Task: estimate the PBEsol result for CrIr5 (P-62m, #189).
Answer: lowest optical phonon frequency at Γ (imaginary shown as negative) 130.5 cm⁻¹

Q: What does PET-MAD-S 1.6 (machine-learned potential) give for Zr2RuZn (P4/mmm, #123)?
A: The lowest optical phonon frequency at Γ (imaginary shown as negative) is 96.27 cm⁻¹.